First-principles data

Task: estimate the DFT-r2SCAN result for orthorhombic SrPdAu2Ge (space group #44).
Answer: EFG tensor eigenvalue V_zz for Sr 0.82 ×10²¹ V/m², electric field gradient asymmetry η at the strontium nucleus 0.42, unsigned quadrupole coupling constant (QCC) of Sr 6.01 MHz, highest zero-field quadrupole resonance frequency of the Sr nuclei 0.988 MHz, EFG tensor eigenvalue V_zz for Pd -6.02 ×10²¹ V/m² and electric field gradient asymmetry η at the palladium nucleus 0.33

Task: estimate the DFT-r2SCAN result for orthorhombic CaAg2ZnIn (space group #44).
Answer: EFG tensor eigenvalue V_zz for Ca 1.30 ×10²¹ V/m², electric field gradient asymmetry η at the calcium nucleus 0.87, unsigned quadrupole coupling constant (QCC) of Ca 1.28 MHz, highest zero-field quadrupole resonance frequency of the Ca nuclei 0.252 MHz, EFG tensor eigenvalue V_zz for Zn 3.56 ×10²¹ V/m² and electric field gradient asymmetry η at the zinc nucleus 0.80

Task: estimate the r2SCAN+rVV10 result for cubic Cs2RhBr6 (space group #225).
Answer: EFG tensor eigenvalue V_zz for Br 43.5 ×10²¹ V/m², electric field gradient asymmetry η at the bromine nucleus 0.21, unsigned quadrupole coupling constant (QCC) of Br 324 MHz and highest zero-field quadrupole resonance frequency of the Br nuclei 163 MHz

Q: What does r2SCAN+U give for Ca3Fe2Ge3O12 garnet?
A: The EFG tensor eigenvalue V_zz for Ca is -2.30 ×10²¹ V/m², the electric field gradient asymmetry η at the calcium nucleus is 0.04, the unsigned quadrupole coupling constant (QCC) of Ca is 2.27 MHz, the highest zero-field quadrupole resonance frequency of the Ca nuclei is 0.487 MHz, the EFG tensor eigenvalue V_zz for Fe is 1.59 ×10²¹ V/m² and the electric field gradient asymmetry η at the iron nucleus is 0.00.

Q: What does DFT-r2SCAN give for CaAgO2 (space group Cmmm)?
A: The EFG tensor eigenvalue V_zz for Ca is 1.14 ×10²¹ V/m², the electric field gradient asymmetry η at the calcium nucleus is 0.91, the unsigned quadrupole coupling constant (QCC) of Ca is 1.12 MHz and the highest zero-field quadrupole resonance frequency of the Ca nuclei is 0.219 MHz.

Task: estimate the DFT-r2SCAN result for Ti4FeSb2 (space group I4/mcm).
Answer: EFG tensor eigenvalue V_zz for Sb 5.16 ×10²¹ V/m², electric field gradient asymmetry η at the antimony nucleus 0.26, unsigned quadrupole coupling constant (QCC) of Sb 67.7 MHz and highest zero-field quadrupole resonance frequency of the Sb nuclei 20.0 MHz

Task: estimate the DFT-r2SCAN result for tetragonal Co2GaAl (space group #123).
Answer: EFG tensor eigenvalue V_zz for Co 2.05 ×10²¹ V/m², electric field gradient asymmetry η at the cobalt nucleus 0.17, unsigned quadrupole coupling constant (QCC) of Co 20.8 MHz, highest zero-field quadrupole resonance frequency of the Co nuclei 4.45 MHz, EFG tensor eigenvalue V_zz for Ga 0.65 ×10²¹ V/m² and electric field gradient asymmetry η at the gallium nucleus 0.00

Q: What does r2SCAN+U give for rhombohedral LiNi2TeO6 (space group #146)?
A: The EFG tensor eigenvalue V_zz for Li is 0.067 ×10²¹ V/m², the electric field gradient asymmetry η at the lithium nucleus is 0.42, the unsigned quadrupole coupling constant (QCC) of Li is 0.065 MHz, the highest zero-field quadrupole resonance frequency of the Li nuclei is 0.033 MHz, the EFG tensor eigenvalue V_zz for Te is 4.85 ×10²¹ V/m² and the electric field gradient asymmetry η at the tellurium nucleus is 0.12.

Q: What does DFT-r2SCAN give for tetragonal Ba2LaPt4Sn3 (space group #115)?
A: The EFG tensor eigenvalue V_zz for Ba is -5.27 ×10²¹ V/m², the electric field gradient asymmetry η at the barium nucleus is 0.93, the unsigned quadrupole coupling constant (QCC) of Ba is 30.1 MHz, the highest zero-field quadrupole resonance frequency of the Ba nuclei is 17.1 MHz, the EFG tensor eigenvalue V_zz for La is 20.9 ×10²¹ V/m² and the electric field gradient asymmetry η at the lanthanum nucleus is 0.00.

Task: estimate the DFT-r2SCAN result for ZrTiAu2Ge4 (space group P4mm).
Answer: EFG tensor eigenvalue V_zz for Zr 1.56 ×10²¹ V/m², electric field gradient asymmetry η at the zirconium nucleus 0.00, unsigned quadrupole coupling constant (QCC) of Zr 6.66 MHz, highest zero-field quadrupole resonance frequency of the Zr nuclei 2.00 MHz, EFG tensor eigenvalue V_zz for Ti -1.18 ×10²¹ V/m² and electric field gradient asymmetry η at the titanium nucleus 0.00

Q: What does DFT-r2SCAN give for rhombohedral Sr3Ca2Al9 (space group #166)?
A: The EFG tensor eigenvalue V_zz for Ca is 0.70 ×10²¹ V/m², the electric field gradient asymmetry η at the calcium nucleus is 0.00, the unsigned quadrupole coupling constant (QCC) of Ca is 0.695 MHz and the highest zero-field quadrupole resonance frequency of the Ca nuclei is 0.149 MHz.

Q: What does DFT-r2SCAN give for tetragonal AgZnGa2 (space group #123)?
A: The EFG tensor eigenvalue V_zz for Ag is -0.82 ×10²¹ V/m², the electric field gradient asymmetry η at the silver nucleus is 0.00, the EFG tensor eigenvalue V_zz for Zn is -0.11 ×10²¹ V/m², the electric field gradient asymmetry η at the zinc nucleus is 0.00, the unsigned quadrupole coupling constant (QCC) of Zn is 0.334 MHz and the highest zero-field quadrupole resonance frequency of the Zn nuclei is 0.100 MHz.